Relaxed structures from a DFT study of an O vacancy near the interface of ZrO2/SiO2 on Si(001)

They can include metastable forms and reference structures, such as a clean host or a free molecule. Learned potentials proposed many of the starting structures, and made any amorphous part.

A periodic cell (H8O259Si244Zr66), relaxed in HSE06:
577
Lattice="10.8885 10.8885 0 -10.8885 10.8885 0 1.0815 -0.3679 38.1182" pbc="T T T"
O -2.561 8.106 0.232
O -8.027 13.607 0.174
O 2.863 13.603 0.171
O -2.561 18.993 0.234
Si -1.42 9.261 0.289
Si -6.85 14.73 0.304
Si 4.038 14.728 0.299
Si -1.417 20.144 0.293
Si 1.602 1.721 0.434
Si 2.009 7.045 0.39
Si 1.603 12.605 0.432
Si 2.012 17.93 0.376
Si -3.682 6.969 0.516
Si -6.78 9.381 0.451
Si 4.11 9.381 0.454
Si -3.679 17.852 0.517
Si -1.708 3.566 0.642
Si -3.376 12.679 0.591
Si 7.508 12.678 0.593
Si -1.705 14.456 0.642
Si 0.249 8.139 1.569
Si -8.058 10.935 1.643
Si 2.832 10.935 1.646
Si 0.253 19.022 1.566
Si 3.029 5.451 1.734
Si -2.407 10.898 1.736
Si 8.483 10.897 1.734
Si -5.212 13.659 1.679
Si 5.675 13.661 1.681
Si 3.029 16.339 1.727
Si -2.578 5.379 1.822
Si -5.251 8.185 1.77
Si 5.64 8.182 1.769
Si -2.575 16.266 1.826
Si 0.106 2.752 1.874
Si 0.108 13.638 1.871
Si -1.1 6.786 3.017
Si -9.358 9.524 3.02
Si 1.531 9.526 3.022
Si -6.615 12.259 3
Si 4.274 12.26 3.002
Si -1.097 17.674 3.018
Si 1.563 4.15 3.087
Si -6.548 6.79 3.143
Si 4.342 6.791 3.146
Si -3.853 9.564 3.07
Si 7.037 9.563 3.069
Si 1.564 15.038 3.084
Si -1.104 1.284 3.211
Si -3.963 4.101 3.179
Si -1.103 12.173 3.211
Si -3.963 14.987 3.18
Si -7.975 8.181 4.406
Si -2.481 8.158 4.392
Si 2.914 8.182 4.407
Si -5.257 10.908 4.407
Si 5.632 10.908 4.406
Si -7.958 13.621 4.399
Si 2.93 13.622 4.399
Si -2.48 19.046 4.392
Si -2.538 2.701 4.457
Si 0.215 5.48 4.46
Si -10.632 10.827 4.515
Si 0.257 10.828 4.516
Si -2.537 13.588 4.457
Si 0.217 16.367 4.46
Si -5.247 5.459 4.556
Si -5.246 16.347 4.557
Si -1.155 4.084 5.793
Si 4.252 4.073 5.826
Si -3.832 6.828 5.824
Si 1.569 6.837 5.801
Si -6.602 9.535 5.782
Si -1.151 9.49 5.818
Si 4.287 9.536 5.782
Si -3.905 12.245 5.802
Si 6.983 12.245 5.801
Si -9.282 12.252 5.807
Si 1.607 12.253 5.808
Si -1.154 14.972 5.794
Si 4.252 14.962 5.826
Si -3.83 17.716 5.824
Si 1.569 17.725 5.801
Si -1.151 20.378 5.818
Si -2.525 10.878 7.137
Si 8.364 10.879 7.136
Si 0.214 2.72 7.153
Si -2.496 5.441 7.185
Si 2.91 5.465 7.158
Si -5.227 8.184 7.16
Si 0.208 8.151 7.188
Si 5.663 8.184 7.159
Si -7.937 10.899 7.182
Si 2.952 10.899 7.182
Si -5.25 13.61 7.163
Si 0.214 13.609 7.154
Si 5.638 13.61 7.163
Si -2.495 16.33 7.186
Si 2.91 16.354 7.159
Si 0.208 19.039 7.188
Si -1.172 1.356 8.498
Si -3.888 4.075 8.521
Si 1.56 4.108 8.513
Si -6.594 6.803 8.514
Si 4.295 6.803 8.513
Si -9.317 9.522 8.522
Si -3.861 9.54 8.525
Si 1.572 9.523 8.521
Si 7.027 9.54 8.525
Si -1.172 12.244 8.498
Si -6.575 12.26 8.548
Si 4.314 12.26 8.548
Si -3.888 14.964 8.521
Si 1.56 14.996 8.514
Si -1.145 6.8 8.56
Si -1.144 17.688 8.56
Si 2.952 2.778 9.862
Si -5.241 5.439 9.886
Si 0.21 5.435 9.911
Si 5.648 5.44 9.886
Si -7.936 8.175 9.884
Si -2.523 8.17 9.903
Si 2.953 8.175 9.883
Si 8.366 8.17 9.903
Si -5.195 10.905 9.896
Si 0.169 10.862 9.852
Si 5.694 10.905 9.895
Si 11.057 10.862 9.852
Si -2.54 13.59 9.88
Si 8.349 13.59 9.88
Si 2.952 13.666 9.862
Si 0.21 16.323 9.911
Si 1.56 1.373 11.099
Si 1.56 12.261 11.098
Si -1.203 4.079 11.224
Si -3.901 6.809 11.246
Si 1.585 6.814 11.244
Si 6.987 6.809 11.246
Si -6.533 9.527 11.227
Si 4.356 9.526 11.226
Si -1.203 14.967 11.223
Si 1.586 17.703 11.244
Si 4.315 4.1 11.297
Si -1.183 9.532 11.289
Si 9.705 9.533 11.289
Si -3.863 12.241 11.313
Si 7.026 12.241 11.313
Si 4.315 14.988 11.297
Si -7.922 10.969 12.428
Si 2.967 10.968 12.427
Si 0.173 2.648 12.462
Si 0.173 13.536 12.461
Si -2.552 5.457 12.603
Si 2.965 5.511 12.635
Si 0.218 8.167 12.604
Si -2.552 16.345 12.602
Si 2.965 16.4 12.635
Si 0.219 19.056 12.604
Si -5.206 8.171 12.664
Si 5.682 8.172 12.663
Si -2.558 10.843 12.724
Si 8.33 10.843 12.724
Si -5.213 13.614 12.685
Si 5.676 13.614 12.686
Si 1.53 4.039 13.737
Si 1.529 14.927 13.735
Si -9.222 9.599 13.768
Si 1.667 9.599 13.768
Si -1.16 6.813 13.959
Si -6.614 12.201 13.956
Si -1.106 12.206 13.956
Si 4.275 12.199 13.955
Si 9.783 12.206 13.956
Si -1.16 17.701 13.958
Si -6.636 6.914 14.084
Si 4.253 6.915 14.083
Si -3.878 15.005 14.056
Si 7.01 15.006 14.056
Si -3.883 9.472 14.18
Si 7.005 9.472 14.18
Si 2.619 2.517 15.102
Si 0.041 5.174 15.094
Si 2.618 13.404 15.099
Si 0.041 16.063 15.093
Si 0.561 0.18 15.188
Si -2.168 2.962 15.222
Si -7.61 8.775 15.244
Si 3.277 8.774 15.245
Si 0.56 11.068 15.187
Si -2.167 13.849 15.222
Si -5.791 10.4 15.254
Si 5.097 10.398 15.254
Si -5.034 5.761 15.355
Si 5.855 5.761 15.354
Si -2.645 7.841 15.504
Si 8.244 7.841 15.502
O 1.561 1.39 15.627
O 1.56 12.278 15.626
O -1.053 4.079 15.693
O -1.052 14.968 15.692
O -3.825 6.761 15.798
O 7.064 6.761 15.797
H 0.822 5.796 16.184
H 0.823 16.685 16.183
O 3.035 3.322 16.449
O 3.036 14.211 16.445
O 0.319 10.248 16.589
O -2.716 13.087 16.559
O 8.17 13.089 16.559
O 0.321 21.137 16.59
O 2.496 8.661 16.716
H -5.512 10.827 16.655
H 5.376 10.826 16.655
O 2.5 19.55 16.715
O 5.138 5.394 16.769
O 5.137 16.285 16.772
O -1.98 8.095 16.994
O -1.977 18.983 16.991
Si 1.291 9.37 17.564
Si 1.295 20.259 17.563
Si 2.58 3.391 17.998
O -0.847 5.935 18.047
Si 2.578 14.278 17.994
O -4.416 14.423 17.962
O 6.474 14.429 17.965
O -0.846 16.823 18.048
O 1.068 4.006 18.131
Si -3.02 13.611 18.059
Si 7.868 13.613 18.059
O 1.066 14.893 18.126
Si 5.319 4.642 18.178
Si -1.097 7.523 18.242
Si 5.315 15.531 18.18
Si -1.094 18.412 18.24
O 0.34 8.261 18.254
O 0.345 19.148 18.252
O -1.664 3.499 18.53
O -1.665 14.387 18.53
O -8.246 12.802 18.622
O 2.64 12.8 18.616
O 3.826 4.208 18.669
Si -0.388 4.515 18.695
O -8.916 10.271 18.723
O 1.967 10.271 18.724
O 3.823 15.094 18.667
Si -0.388 15.402 18.695
O -3.393 12.399 19.035
O 7.495 12.402 19.035
O -4.962 5.561 19.366
O 5.939 5.561 19.358
Si -8.834 11.65 19.57
Si 2.05 11.653 19.567
O -1.859 7.77 19.681
O -1.854 18.664 19.678
O 0.551 1.242 19.964
O 0.547 12.137 19.958
O -4.244 10.112 20.057
O 6.645 10.112 20.051
O -0.185 4.743 20.273
Si -3.358 11.459 20.334
Si 7.532 11.457 20.331
O -0.18 15.629 20.272
O 9.116 11.139 20.55
O -1.774 11.146 20.559
Si -4.528 5.199 20.886
O -7.957 11.48 20.912
O 2.927 11.487 20.91
Si -4.516 16.09 20.879
Si -0.5 1.024 21.146
Si -0.497 11.919 21.147
O -3.08 4.559 21.169
O -3.07 15.446 21.165
Si -1.696 8.004 21.284
Si -1.685 18.897 21.28
Zr -4.921 8.821 21.372
Zr 5.975 8.82 21.369
O -5.611 15.06 21.518
O 5.274 15.053 21.533
O -4.549 6.667 21.589
O 6.354 6.671 21.579
O -0.53 8.962 21.68
O -3.837 12.129 21.716
O 7.06 12.125 21.716
O -0.512 19.845 21.676
O 3.249 5.773 21.764
O 3.255 16.656 21.791
Zr -1.178 4.472 21.893
Zr -1.17 15.365 21.895
O -0.859 2.414 21.965
O -6.755 8.242 22.001
O 4.134 8.245 21.965
O -0.853 13.307 21.969
O -1.576 6.598 22.137
O -3.049 8.578 22.083
O 7.853 8.584 22.08
O -1.567 17.489 22.13
O 2.849 3.164 22.24
Si 3.889 4.381 22.282
O 1.543 7.696 22.254
O 2.844 14.052 22.253
Si 3.891 15.261 22.306
O 1.544 18.573 22.278
O 0.163 0.288 22.432
O 0.178 11.183 22.426
Si 3.013 7.198 22.472
Si 3.014 18.077 22.501
O -5.507 10.287 22.667
O 5.388 10.286 22.665
Zr -7.756 11.93 22.83
Zr 3.127 11.933 22.829
O 0.385 4.806 23.238
Zr 0.687 9.236 23.215
O 0.392 15.696 23.249
Zr 0.69 20.121 23.227
Zr -3.324 6.638 23.411
O -8.306 9.972 23.377
O 2.585 9.971 23.371
Zr -3.311 17.538 23.406
Zr -4.314 11.762 23.614
Zr 6.578 11.762 23.613
O -6.019 12.831 23.677
O 4.872 12.83 23.67
O 1.603 1.828 23.824
O 1.605 12.715 23.841
O 3.852 4.604 23.935
O -4.424 15.924 23.938
O -2.043 4.883 24.024
O -4.43 5.027 23.967
O 3.856 15.474 23.962
O -2.037 15.784 24.026
Zr -0.457 1.552 24.059
O 3.341 7.22 24.139
O 5.88 7.63 24.141
Zr -0.456 12.445 24.064
O -2.48 12.902 24.098
O 8.412 12.896 24.104
O -5.011 7.619 24.163
Zr -6.454 9.211 24.242
Zr 4.433 9.218 24.233
O 3.34 18.097 24.165
Zr 1.848 3.841 24.256
Zr 1.842 14.726 24.279
Zr -0.475 6.035 24.832
O 0.563 7.843 24.778
O -0.259 10.629 24.844
Zr -0.468 16.934 24.837
O 0.577 18.736 24.799
O -2.182 7.447 24.88
O 10.642 10.632 24.857
O -2.168 18.351 24.873
O -4.657 10.171 24.988
O 6.23 10.175 24.991
Zr 5.029 5.946 25.099
Zr -3.382 14.526 25.139
Zr 5.026 16.829 25.133
O -7.175 11.206 25.203
O 3.712 11.211 25.194
Zr 7.508 14.518 25.155
O 0.111 3.081 25.361
O 0.112 13.966 25.373
O 1.37 5.493 25.557
O -4.317 12.587 25.626
O 6.571 12.591 25.623
O 1.367 16.38 25.578
Zr -6.357 13.092 25.827
Zr 4.528 13.094 25.814
O 2.709 3.031 25.997
O 2.709 13.917 26.028
Zr 2.135 7.324 26.133
O 3.704 8.773 26.137
O -5.303 14.915 26.052
O 5.588 14.909 26.09
O -7.18 8.764 26.151
Zr 2.143 18.198 26.165
O 6.699 6.286 26.449
O -4.21 6.292 26.485
O 3.75 6.04 26.633
O -2.289 9.768 26.635
O 8.602 9.783 26.633
O -1.116 6.01 26.71
O -1.112 16.91 26.712
O 3.736 16.901 26.661
Zr -2.59 7.59 26.892
Zr 8.302 7.599 26.884
Zr -0.371 10.435 26.912
Zr 10.523 10.428 26.923
Zr -4.077 10.669 26.865
Zr 6.806 10.664 26.87
O 1.474 0.791 27.007
O 1.28 9.137 27.006
Zr -7.857 10.471 27.042
Zr 3.023 10.477 27.033
O 1.466 11.68 26.993
O -2.904 14.652 27.038
O 1.29 20.024 27.027
O -2.902 3.765 27.053
O -0.953 1.471 27.171
O -0.969 12.356 27.158
Zr 0.941 2.735 27.264
Zr 0.943 13.631 27.294
O -6.177 11.795 27.47
O 4.709 11.805 27.464
O 6.5 8.841 27.695
O -4.405 8.855 27.704
Zr -4.392 4.921 28.042
Zr -4.387 15.815 28.017
O -0.913 7.946 28.14
O -0.901 18.85 28.134
O 1.891 6.878 28.185
O 1.924 17.781 28.244
O -0.496 3.936 28.332
O -3.627 12.041 28.306
O 7.264 12.039 28.306
O -0.512 14.835 28.329
O 2.252 3.774 28.453
Zr -1.998 13.391 28.535
Zr 8.893 13.39 28.543
O 2.225 14.739 28.478
Zr 3.361 5.482 28.634
O -5.972 14.574 28.597
O -2.861 6.19 28.685
O 4.89 14.594 28.654
Zr 3.366 16.379 28.703
O -2.861 17.091 28.675
Zr -0.928 5.886 28.886
Zr -0.93 16.783 28.886
O -5.689 6.41 29.041
O 5.206 6.406 28.981
O -8.085 9.706 29.031
O 2.799 9.686 29.011
O -0.27 10.339 29.012
O 10.623 10.354 29.024
Zr 0.835 8.528 29.123
Zr 0.837 19.429 29.142
Zr -5.281 12.783 29.352
Zr 5.605 12.777 29.351
O 0.89 1.896 29.532
Zr 5.791 8.337 29.543
O 0.879 12.777 29.472
Zr -5.099 8.359 29.552
O -3.586 14.363 29.559
O 7.301 14.358 29.561
O -5.475 10.524 29.817
O 5.413 10.486 29.794
O -7.159 12.422 30.041
O 3.746 12.383 30.041
O 0.161 6.972 30.262
Zr 2.365 13.855 30.344
O 0.144 17.876 30.274
Zr 2.342 2.983 30.362
O -1.642 12.766 30.43
O 9.241 12.757 30.437
O 2.872 5.122 30.518
O -3.488 8.254 30.548
O 7.393 8.238 30.557
Zr -7.275 10.392 30.683
Zr 3.613 10.361 30.669
Zr 0 11.395 30.727
Zr 10.887 11.391 30.754
O -1.329 4.646 30.939
O -1.332 15.55 30.938
O 0.94 9.38 31.034
O 0.928 20.281 31.05
O -6.431 8.527 31.083
O 4.448 8.493 31.072
O -5.03 13.396 31.421
O 5.867 13.381 31.42
Zr 7.929 14.146 31.571
Zr -2.96 14.153 31.563
O 1.949 0.892 31.779
O 1.928 11.779 31.773
O 1.106 14.664 31.802
O 1.074 3.707 31.857
Si -3.165 8.444 32.118
Si 7.712 8.444 32.124
Si -0.285 15.427 32.147
O 3.533 3.42 32.222
Si -0.293 4.519 32.16
O 3.569 14.378 32.152
O -3.803 4.949 32.267
Zr 0.285 7.913 32.323
O -3.8 15.842 32.273
Zr 0.272 18.807 32.33
O 2.432 7.24 32.439
O -1.703 7.893 32.378
O -1.004 10.986 32.435
O 2.446 18.121 32.382
O -1.711 18.791 32.393
O -3.425 9.985 32.504
O 7.455 9.988 32.503
O 9.881 10.985 32.456
Zr 2.535 5.21 32.639
Zr 2.539 16.112 32.61
Si -6.051 13.506 32.687
Si 4.834 13.534 32.67
O 0.359 5.851 32.78
O -3.042 12.628 32.809
O 7.845 12.627 32.824
O 0.352 16.755 32.793
O -4.351 7.614 32.94
O -7.693 9.866 32.878
O 3.221 9.88 32.867
O 6.53 7.615 32.952
Zr -6.801 7.993 33.142
Si -2.463 11.159 33.102
Si 8.417 11.156 33.114
O -6.638 12.031 33.058
O 4.214 12.082 33.054
O 4.76 16.872 33.144
O 4.757 5.976 33.156
Zr 4.083 7.99 33.158
Si -8.148 11.393 33.164
Si 2.729 11.398 33.152
O -1.08 3.622 33.292
Si -4.484 5.967 33.283
Si 6.401 5.966 33.291
O -1.041 14.498 33.274
O -5.453 14.204 34.035
O 5.419 14.223 34.028
O 0.304 8.731 34.131
O 0.31 19.618 34.138
O 1.925 0.806 34.489
O 1.919 11.685 34.486
O 2.442 5.239 34.597
O 2.452 16.122 34.57
O -3.678 5.857 34.696
O -2.601 10.98 34.725
O 8.277 10.973 34.735
O -3.68 16.745 34.703
Si -0.877 3.455 34.943
Si -0.867 14.341 34.93
O 3.424 7.642 35.009
O 3.411 18.529 34.986
O 0.644 2.9 35.302
O 0.648 13.784 35.304
O -1.619 7.471 35.446
O -2.064 13.407 35.441
O -1.618 18.358 35.45
O 3.502 2.53 35.531
O -1.244 4.919 35.51
O 3.497 13.418 35.529
O 8.824 13.401 35.459
O -1.239 15.807 35.489
Si 1.971 1.954 35.642
Si 2.452 6.479 35.631
Si -0.129 8.149 35.564
Si 1.971 12.832 35.64
Si -5.762 13.681 35.563
Si 5.119 13.686 35.554
Si 2.452 17.36 35.614
Si -0.125 19.028 35.568
Si -2.393 6.069 35.677
Si -3.048 12.149 35.744
Si 7.83 12.148 35.749
O -4.66 12.471 35.698
O 6.221 12.476 35.683
Si -2.389 16.952 35.676
O 0.948 7.002 35.923
O 0.946 17.872 35.913
O -0.081 9.219 36.814
O -5.444 14.672 36.82
O 5.441 14.672 36.815
O -0.07 20.097 36.818
O 1.888 1.246 37.097
O 2.877 5.907 37.092
O 1.891 12.123 37.096
O 2.885 16.792 37.074
O -3.026 6.01 37.171
O -2.717 11.693 37.248
O -3.014 16.885 37.173
O 8.148 11.69 37.255
H -0.148 3.624 37.431
H -5.049 9.589 37.362
H 5.838 9.589 37.362
H -0.151 14.515 37.429
O -6.781 7.884 38.087
O 4.106 7.885 38.095
